Computed values

Task: estimate the DFT (PBEsol) result for HfGeO₄ (hafnium germanate) (I4₁/amd).
Answer: extraordinary minus ordinary refractive index 0.126

Task: estimate the DFT (PBEsol) result for Mg₂CdZnS₄ (I4̄2m).
Answer: extraordinary minus ordinary refractive index -0.038

Task: estimate the DFT (PBEsol) result for Cs₂Ca₂SbAs (P4mm) (remark: doubtful).
Answer: extraordinary minus ordinary refractive index -0.071

Q: What does DFT (r2SCAN) give for KBiTi2O6 (P4mm) (remark: doubtful: two programs disagree under PBEsol)?
A: The extraordinary minus ordinary refractive index is -0.084.

Q: What does DFT (PBEsol) give for ScZn3AlO6 (R3m)?
A: The extraordinary minus ordinary refractive index is -0.040.

Q: What does DFT (LDA) give for Rb₂AgInCl₆ (Fm3̄m) (keeping the Rb₂AgGaCl₆ lattice)?
A: The extraordinary minus ordinary refractive index is 0.000.

Task: estimate the DFT (PBEsol) result for ordered Ga₀.₂Al₀.₈N (I4̄).
Answer: extraordinary minus ordinary refractive index -0.002

Q: What does DFT (PBEsol) give for Al₆AsN₅ (P31m)?
A: The extraordinary minus ordinary refractive index is 0.091.